| Crystal | System | Theory | Remark | Result |
|---|---|---|---|---|
| bare MgO(100) | F atom (in C4F5; bonded to C; F-C 1.37 Å) of reacted hexafluorobutadiene (split into C4F5 (on Mg and O) and F (on Mg)), coverage 0.71 per nm² | PBEsol ΔSCF on r²SCAN+rVV10 geometries | its lab check passed, but had no case like this; other products may be lower | F 1s core-level binding energy (CLBE, from the surface's pre-adsorption vacuum level, aligned to one measured peak) 691.21 eV |
| aminated monoclinic HfO2(001), with 3.8 bridging NH2 and 3.8 bridging OH per nm² | F atom (bonded to B; accepting an H bond from N, accepting an H bond from O) of intact adsorbed BF3, coverage 0.95 per nm² | HSE06 ΔSCF on r²SCAN+rVV10 geometries | its lab check passed, but had no case like this; the surface is metastable, as it has a lower form | F 1s core-level binding energy (CLBE, from the surface's pre-adsorption vacuum level, aligned to one measured peak) 690.63 eV |
| bare Mo(110) | F atom (bonded to C, and to Mo of the surface) of intact adsorbed CH3F, coverage 0.89 per nm² | r²SCAN ΔSCF on r²SCAN+rVV10 geometries | its lab check passed, but had no case like this | binding energy of the F 1s photoemission line (zero at the Fermi level, calibrated using one measured line) 686.90 eV |
| amorphous HfO<sub>2</sub> on an amorphous SiO<sub>2</sub> substrate | added F atom (bonded to 2 Hf at 2.13 to 2.17 Å with an angle of 101°; 1.2 Å into the amorphous HfO2 from the interface) at an O vacancy with added F (charge +1; 1.2 Å into the amorphous HfO2 from the interface) in a stack | HSE06 ΔSCF | atoms' shifts narrowly missed their lab check; one small model of the interface; includes a wider rearrangement of the stack | F 1s core-electron binding energy (CEBE) relative to E<sub>v</sub> of amorphous HfO<sub>2</sub>, after one-point calibration to experiment 683.09 eV |
| bare Ta(110) | F atom (in F4W; bonded to W) of reacted WF6 (split into F4W (on Ta) and 2 × F (on Ta)), coverage 0.81 per nm² | PBEsol ΔSCF on r²SCAN+rVV10 geometries | its lab check passed, but had no case like this; other products may be lower | binding energy of the F 1s photoemission line (zero at the Fermi level, calibrated using one measured line) 684.47 eV |
| model 4 of a 4H-SiC slab with SiO<sub>2</sub>-covered polar surfaces | added F atom (bonded to 1 H at 0.94 Å; 1.7 Å into the amorphous SiO2 from the interface at the Si face (0001) of 4H-SiC) at a regular C-C bond with added F (charge +1; 0.2 Å into the 4H-SiC from the interface at the Si face (0001) of 4H-SiC) in a stack | HSE06 ΔSCF | atoms' shifts narrowly missed their lab check; one small model of the interface; the passivant doesn't stay bonded at the defect; a bond of the stack has broken; the named bond stays whole, and another breaks | F 1s XPS peak position in binding energy (4H-SiC VBM at zero, calibrated to one measured peak) 684.77 eV |
| AlN(10-10), with one F on each top Al and one H on each top N | surface F atom (bonded to B of the adsorbate; 1.1 Å above the adsorbate-free surface's top heavy atom) beside reacted BCl3 (split into BCl2F (with F from the slab, with no bond to the surface) and Cl (on Al)), coverage 1.08 per nm² | r²SCAN ΔSCF on r²SCAN+rVV10 geometries | its lab check passed, but had no case like this; other products may be lower | F 1s core-level binding energy (CLBE, from the surface's pre-adsorption vacuum level, aligned to one measured peak) 693.38 eV |
| bare Co(0001) | F atom (bonded to C; one of 3 alike) of intact adsorbed CF3COOH, coverage 1.19 per nm² | PBEsol ΔSCF on r²SCAN+rVV10 geometries | its lab check passed, but had no case like this | binding energy of the F 1s photoemission line (zero at the Fermi level, calibrated using one measured line) 687.49 eV |
| clean (101) face of TiO<sub>2</sub> in the anatase structure | F atom (in C4F6; bonded to C, and to Ti of the surface; F-C 1.38 Å, F-surface Ti 2.46 Å) of reacted hexafluorobutadiene (rearranged), coverage 0.86 per nm² | PBEsol ΔSCF on r²SCAN+rVV10 geometries | its lab check passed, but had no case like this; other products may be lower | F 1s core-level binding energy (CLBE, from the surface's pre-adsorption vacuum level, aligned to one measured peak) 693.29 eV |
| bare α-Al2O3(0001) | F atom (bonded to C, and to Al of the surface) of intact adsorbed CH2F2, coverage 0.73 per nm² | HSE06 ΔSCF on r²SCAN+rVV10 geometries | its lab check passed, but had no case like this | F 1s core-level binding energy (CLBE, from the surface's pre-adsorption vacuum level, aligned to one measured peak) 693.88 eV |
| clean C54-TiSi<sub>2</sub>(001) slab | F atom (bonded to Ti of the surface) of reacted SiMe3F (split into C3H9Si (on Si and Ti) and F (on Ti)), coverage 0.64 per nm² | RPBE ΔSCF on r²SCAN+rVV10 geometries | its lab check passed, but had no case like this; the thin slab distorts; the surface is metastable, as it has a lower form; other products may be lower | binding energy of the F 1s photoemission line (zero at the Fermi level, calibrated using one measured line) 683.78 eV |
| Si(111) with an overlayer of SiO<sub>2</sub> | added F atom (bonded to 1 Si at 1.61 Å; 1.8 Å into the amorphous SiO2 from the interface) at a Si dangling bond (backed by two O and one Si) with added F (charge 0; 1.6 Å into the amorphous SiO2 from the interface) in a stack | HSE06 ΔSCF | atoms' shifts narrowly missed their lab check; one small model of the interface | F 1s BE (vs. Si VBM, calibrated to one measured peak) 685.84 eV |
| bare β-Si3N4(0001) | F atom (bonded to C; one of 6 alike) of intact adsorbed hexafluoroacetylacetone (enol), coverage 0.67 per nm² | HSE06 ΔSCF on r²SCAN+rVV10 geometries | its lab check passed, but had no case like this; the surface is metastable, as it has a lower form; at best metastable, as a reacted form is lower | F 1s core-level binding energy (CLBE, from the surface's pre-adsorption vacuum level, aligned to one measured peak) 693.51 eV |